GGA-PBEsol run on monoclinic Ag2Cu3In(010) slab (Cm, monoclinic), d_slab = 9.1 Å finished: surface energy = 1.3 J/m2
PET-MAD-S 1.6 (machine-learned potential) run on orthorhombic Ag2GeHgS2Se2(110) slab (Fmm2, orthorhombic), d_slab = 11.5 Å finished: surface energy = 0.4 J/m2
DFT-LDA run on α-B (R-3m), (10-11) surface, 8.0 Å film finished: surface energy = 2.7 J/m2
GGA-PBEsol run on triclinic Cu13Pt2(010) slab (P-1, triclinic), d_slab = 10.7 Å finished: surface energy = 2.1 J/m2
r²SCAN run on orthorhombic Ca3In3Mg2(010) slab (Immm, orthorhombic), d_slab = 12.3 Å finished: surface energy = 0.6 J/m2
GGA-PBEsol run on rhombohedral CoPt3(11-20) slab (R-3m, rhombohedral), d_slab = 13.6 Å finished: surface energy = 2.4 J/m2
r²SCAN run on tetragonal Br4Cs2I2Tc(100) slab (I4/mmm, tetragonal), d_slab = 15.5 Å finished: surface energy = 0.1 J/m2
HSE12s+SOC run on rhombohedral InLaPdPt(11-20) slab (R3m, rhombohedral), d_slab = 9.2 Å (remark: doubtful: it includes the strain energy of another functional's geometry) finished: surface energy = 1.1 J/m2